1. one S atom on free-standing monolayer h-BN with a single B vacancy: r2SCAN+rVV10 (remark: r2SCAN+rVV10 missed the one such barrier measured) transition-state energy ETS for penetration (isolated-atom reference) -3.78 eV, energy relative to an adatom on the pristine sheet, at the transition state for passing through -3.03 eV